Q: What does r2SCAN meta-GGA give for Al<sub>3</sub>Ga<sub>3</sub>S<sub>6</sub>TeSe<sub>2</sub> [Cm] (+3% biaxial strain parallel to (001), zero out-of-plane strain)?
A: The mean electron mass is 0.30 electron masses.

Task: estimate the HSE06+D3 result for B2S2O9 [C2].
Answer: mean electron mass 0.60 electron masses

Q: What does r2SCAN meta-GGA give for NaBa<sub>4</sub>Ta<sub>3</sub>O<sub>12</sub> [Im-3m] ([110], [001] shear strain component = +1.5%)?
A: The mean electron mass is 0.83 electron masses.

Task: estimate the r2SCAN meta-GGA result for NaAgTa2N4 [P1] (at 2 GPa).
Answer: mean electron mass 0.57 electron masses

Q: What does optPBE-vdW give for C11H20N2Te3 [P1] (remark: doubtful)?
A: The mean electron mass is 3.70 electron masses.

Q: What does r²SCAN+D3(BJ) give for GaAlSe2 [P-6m2] (-2% biaxial strain in the (0001) plane)?
A: The mean electron mass is 0.60 electron masses.

Q: What does SOGGA give for Be2Zn3Se3Te2 [R3m] (at 1 GPa)?
A: The mean electron mass is 0.13 electron masses.

Q: What does optPBE-vdW give for Pb2Zn3STe4 [R3m] (on the lattice of Cd2Zn3STe4)?
A: The mean electron mass is 0.58 electron masses.